Calculated properties

VNi$_{2}$Al (P4/mmm, tetragonal), (110) slab, 3.7 Å film by HSE06 (remark: doubtful: it includes the strain energy of another functional's geometry) → surface formation energy 1.8 J/m2
YZnRhGe2 (I-4m2), (100) surface, 6.0 Å film by rMS-RPBEl (remark: doubtful: it includes the strain energy of another functional's geometry) → surface formation energy 1.4 J/m2
Sr$_{2}$Ag (I4/mcm, tetragonal), (101) slab, 10.5 Å film by HSE12s (remark: doubtful: it includes the strain energy of another functional's geometry) → surface formation energy 0.4 J/m2
B11 TiAg, (101) slab, 8.1 Å film by LDA → surface formation energy 2.2 J/m2
RhIn$_{2}$ (P-62m, hexagonal), (10-10) slab, 6.4 Å film by HSE06 (remark: doubtful: it includes the strain energy of another functional's geometry) → surface formation energy 1.1 J/m2
Sc$_{3}$SnO (P4/mbm, tetragonal), (100) slab, 9.2 Å film by SevenNet-l3i5 (machine-learned potential) (remark: doubtful) → surface formation energy 1.3 J/m2
RbTiSe$_{2}$ (C2/c, monoclinic), (001) slab, 11.0 Å film by SevenNet-0 (machine-learned potential) → surface formation energy 0.5 J/m2
Nb3Mo2Ru (Cmmm), (010) surface, 20.2 Å film by PET-OMat-S (machine-learned potential) → surface formation energy 2.4 J/m2